DFT results

Ni2 Pb1 Ti1 (Fm-3m, #225)
functional: MACE-MPA-0 (machine-learned potential)
bulk modulus K: 135 GPa

In5AlNP5 (Cm)
functional: PBEsol
bulk modulus K: 76 GPa

ordered Ga2S2Te0.5Se0.5 (Imm2, #44)
functional: MACE-MPA-0+D3(BJ) (machine-learned potential)
bulk modulus K: 30 GPa

Ba2 Mg1 O1 Sr1 (P4/mmm, #123)
functional: PBEsol
bulk modulus K: 30 GPa